Computed values

rev-vdW-DF2//r2SCAN+rVV10 run on clean (100)-oriented TiN surface, reaction [CH3O]* + Ru(tmm)(CO)3 → [CH3O]Ru(tmm)(CO)2* + CO (Ru(tmm)(CO)3 = tricarbonyl(trimethylenemethane)ruthenium) at a full inhibitor layer of trimethoxy(phenyl)silane (bound by SiPh(OMe)3 → SiC8H11O2* + CH3O*; 1.1 per nm²), 1.78 nm² cell (remark: not checked against measurements) finished: energy change of reaction from isolated reactants to adsorbed products = 0.26 eV, ΔE_rxn (separated reactants → separated products) = 0.85 eV
transition-state theory on ωB97M-V//r2SCAN+rVV10 run on amorphous HfO2 surface with an OH density of 6.7 nm⁻², HfCl4 adsorbed on a full inhibitor layer of octylphosphonic acid (bound by OctPO3H2 + OH* → PC8H17O3* + H* + H2O; 5.0 per nm²), 1.19 nm² cell, gas at 10 Pa (remark: not checked against measurements; one patch of a glass that a learned potential made; the reference layer relaxed to a lower form; with estimated vibrations) finished: log10 θ_mol,eq (fractional, non-reactive) at 250 °C = -9.5
r2SCAN+rVV10 run on amorphous SiO2 surface with an OH density of 4.1 nm⁻², reaction O-H* + HfCl4 → O-HfCl3* + HCl at a full inhibitor layer of phenylphosphonic acid (bound by PhPO3H2 + OH* → PC6H6O3* + H2O; 3.4 per nm²), 1.45 nm² cell (remark: not checked against measurements; a surface atom is drawn up, over an unknown barrier; one patch of a glass that a learned potential made; the slab has a lower form) finished: ΔE_rxn (separated reactants → separated products) = -0.54 eV
transition-state theory on optB88-vdW//r2SCAN+rVV10 run on bare Ru(0001), reaction [C12H28NSi]* + Ru(EtCp)2 → EtCp* + [C12H28NSi]Ru(EtCp)* (Ru(EtCp)2 = bis(ethylcyclopentadienyl)ruthenium) at a full inhibitor layer of (dimethylamino)dimethyl(octyl)silane (bound by SiMe2(nOct)(NMe2) → SiC12H28N* + ½ H2; 1.9 per nm²), 1.57 nm² cell, gas at 10 Pa (remark: not checked against measurements; from a constrained structure, not a true saddle; the final products' energy is unknown; with estimated vibrations) finished: base-10 logarithm of the per-site net rate in s⁻¹ at 150 °C, assuming no competing reactions = -39.4, base-10 logarithm of the per-site net rate in s⁻¹ at 250 °C, assuming no competing reactions = -30.5, base-10 logarithm of the per-site net rate in s⁻¹ at 350 °C, assuming no competing reactions = -25.8
optB88-vdW//r2SCAN+rVV10 run on Mo (110), bare, AlCl3 adsorbed on a full inhibitor layer of aniline (bound by aniline → C6H6N* + ½ H2; 2.6 per nm²), 1.54 nm² cell (remark: not checked against measurements) finished: non-dissociative adsorption energy (negative if bound) = -1.78 eV
transition-state theory on r2SCAN+rVV10 run on W (110), bare, reaction Mo(cht)(CO)3 → Mo(cht)(CO)2* + CO* (Mo(cht)(CO)3 = tricarbonyl(cycloheptatriene)molybdenum) at a full inhibitor layer of butylphosphonic acid (bound by BuPO3H2 → PC4H10O3* + ½ H2; 5.4 per nm²), 1.48 nm² cell, gas at 10 Pa (remark: not checked against measurements; a structure isn't fully relaxed; from a constrained structure, not a true saddle; the final products' energy is unknown; with estimated vibrations) finished: base-10 logarithm of the per-site net rate in s⁻¹ at 150 °C, assuming no competing reactions = -98.1, base-10 logarithm of the per-site net rate in s⁻¹ at 250 °C, assuming no competing reactions = -80.2, base-10 logarithm of the per-site net rate in s⁻¹ at 350 °C, assuming no competing reactions = -68.0
ωB97M-V//r2SCAN+rVV10 run on amorphous WO3 with 4.1 OH per nm² (a model of tungsten's native oxide), carrying the product of O-H* + RuCpEt(CO)2 → O-Ru(C5H5)(CO)2* + C2H6, reaction Ru(C5H5)(CO)2* + H2 → RuH(CO)2* + CpH, 1.46 nm² cell (remark: not checked against measurements; one patch of a glass that a learned potential made; other bonds change too; the precursor's own reaction is doubtful) finished: energy change of reaction from isolated reactants to adsorbed products = 0.87 eV, desorption energy of the gaseous by-product = 0.34 eV
transition-state theory on optB88-vdW//r2SCAN+rVV10 run on amorphous MoO3 with 4.1 OH per nm² (a model of molybdenum's native oxide), reaction O-[C3H9Si]* + Ru(EtCp)2 → O-Ru(EtCp)* + [C3H9Si]EtCp (Ru(EtCp)2 = bis(ethylcyclopentadienyl)ruthenium) at a full inhibitor layer of (dimethylamino)trimethylsilane (bound by SiMe3(NMe2) + H* → SiC3H9* + C2H7N; 2.7 per nm²), less one molecule per cell,, 1.46 nm² cell, gas at 10 Pa (remark: not checked against measurements; a lower path may exist; a structure isn't fully relaxed; from a constrained structure, not a true saddle; its electronic state is in doubt; one patch of a glass that a learned potential made; the final products' energy is unknown; with estimated vibrations) finished: base-10 logarithm of the per-site net rate in s⁻¹ at 150 °C, assuming no competing reactions = -56.8, base-10 logarithm of the per-site net rate in s⁻¹ at 250 °C, assuming no competing reactions = -44.1, base-10 logarithm of the per-site net rate in s⁻¹ at 350 °C, assuming no competing reactions = -37.1
r2SCAN+rVV10 run on Cu (111), bare, tricarbonyl(trimethylenemethane)ruthenium adsorbed on a full inhibitor layer of butyltrihydroxysilane (bound by Si(nBu)(OH)3 → SiC4H11O3* + ½ H2; 5.4 per nm²), 1.48 nm² cell (remark: not checked against measurements; the reference layer relaxed to a lower form) finished: non-dissociative adsorption energy (negative if bound) = -0.37 eV
transition-state theory on rev-vdW-DF2//r2SCAN+rVV10 run on bare TaN(100) (cubic, distorted), HfCl4 adsorbed on a full inhibitor layer of ethanol (bound by EtOH → C2H5O* + ½ H2; 7.8 per nm²), less one molecule per cell,, 1.54 nm² cell, gas at 10 Pa (remark: not checked against measurements; its electronic state is in doubt; the adsorbed precursor has a lower state, perhaps behind a barrier; the ideal slab's distortion is peculiar to this cell; with estimated vibrations) finished: log10 θ_mol,eq (fractional, non-reactive) at 250 °C = -10.3
RPBE//r2SCAN+rVV10 run on disordered RuO2 layer on Ru(0001), with 3.8 OH per nm² (a model of ruthenium's native oxide), reaction O-H* + Zr(NMe2)4 → O-Zr(NMe2)3* + HNMe2 (Zr(NMe2)4 = tetrakis(dimethylamido)zirconium), 1.57 nm² cell (remark: not checked against measurements; its electronic state is in doubt; one patch of a glass that a learned potential made) finished: energy change of reaction from isolated reactants to adsorbed products = -0.48 eV, ΔE_rxn (separated reactants → separated products) = -0.39 eV, ΔE_r for non-interacting reactants going to non-interacting products, with the surface annealed = -0.34 eV, desorption energy of the gaseous by-product = 0.09 eV